First-principles data

| Compound | Symmetry | Functional | Remark | Magnetic moment [Bohr magnetons per atom] | experiment |
|---|---|---|---|---|---|
| SrRh₃As₂ | Imma, no. 74 | r2SCAN meta-GGA | - | 0.0 | - |
| YAM (Y₄Al₂O₉) | - | r2SCAN meta-GGA | - | 0.0 | - |
| Ba2S3 | I41md | r²SCAN+rVV10 | - | 0.0 | - |
| Sc₄TaN₅ | C2/m, no. 12 | r2SCAN meta-GGA | - | 0.0 | - |
| MnAu₄ | I4/m, no. 87 | r2SCAN meta-GGA | - | 0.9 | saturation moment per atom 0.83 μB (macroscopic magnetization) |
| Li₂PtH₆ | Fm3̄m, no. 225 | r2SCAN meta-GGA | - | 0.0 | - |
| Ni2GaAl2 | P-3m1 | GGA-PBEsol | - | 0.0 | - |
| LaNi3In6 | Pmmn | r2SCAN meta-GGA | - | 0.0 | - |
| Mn₃Rh₁₃ | Amm2, no. 38 | r2SCAN meta-GGA | - | 0.0 | - |
| In₂GeTe₆ | C2/c, no. 15 | r²SCAN+rVV10 | - | 0.0 | - |
| ZrMo₃N₄ | Pm3̄m, no. 221 | GGA-PBEsol | - | 0.0 | - |
| Fe3Si | Fm-3m | r2SCAN meta-GGA | - | 1.6 | saturation moment per atom 1.15 μB (D0_3, polycrystal, 300 K, MPMS magnetometry) |
| In2GeTe | I-42d | HSEsol | - | 0.0 | - |
| Mg3CdSe4 | Pmn21 | r²SCAN+rVV10 | - | 0.0 | - |
| CaCdZn2Se4 | I-4 | r²SCAN+rVV10 | - | 0.0 | - |
| TlPaO3 | Pm-3m | r2SCAN meta-GGA | - | 0.0 | - |
| Sc2Hf2N3 | C2/m | r2SCAN meta-GGA | - | 0.0 | - |
| triclinic CaGe₂O₅ | - | r²SCANh | - | 0.0 | - |
| Sc₂BiP | R3̄m, no. 166 | r2SCAN meta-GGA | - | 0.0 | - |
| Sr₂PtGa | R3m, no. 160 | rev-vdW-DF2 | - | 0.0 | - |
| Bi₄GeSe₇ | P3̄m1, no. 164 | r²SCAN+rVV10 | - | 0.0 | - |
| Sr2EuCu3O7 | Pmmm | r2SCAN meta-GGA | - | 0.0 | - |
| As₃Te₂S | P3̄m1, no. 164 | vdW-DF-cx | - | 0.0 | - |
| Mg₂InSn₃ | Cmmm, no. 65 | r2SCAN meta-GGA | - | 0.0 | - |
| Ag₇Al₃ | C2/m, no. 12 | r2SCAN meta-GGA | - | 0.0 | - |
| Na₂AuBi | Cmcm, no. 63 | r2SCAN meta-GGA | - | 0.0 | - |
| Ba₂CdGa₇ | P4̄m2, no. 115 | r2SCAN meta-GGA | - | 0.0 | - |
| Ti3W13 | R-3m | r2SCAN meta-GGA | - | 0.0 | - |
| LiCu₂Si | Fm3̄m, no. 225 | r2SCAN meta-GGA | - | 0.0 | - |
| BaAg₃Al₂ | P6/mmm, no. 191 | r²SCAN+rVV10 | - | 0.0 | - |
| Si₂(CN₂)N₂ | Aea2, no. 41 | HSE06 hybrid DFT | - | 0.0 | - |
| TbFe4B | P6/mmm | r2SCAN meta-GGA | 4f moments left out | 1.4 | - |